{"formula": "cubic Sc2O3", "sg": "Ia-3", "case": "V_O defect, net charge +2 e", "xc": "r²SCAN", "average partial charge from Bader analysis of 3 scandium atoms 2.3 Å away from the defect center [e]": 2.02, "Bader charge on a single Sc atom at 2.4 Å from the defect centre [e]": 2.03, "Bader charge on a single O atom at 2.5 Å from the defect centre [e]": -1.41, "average partial charge from Bader analysis of 3 oxygen atoms 2.6 Å away from the defect center [e]": -1.40, "Bader charge on a single O atom at 2.7 Å from the defect centre [e]": -1.40, "average partial charge from Bader analysis of 4 oxygen atoms 3.2 Å away from the defect center [e]": -1.38}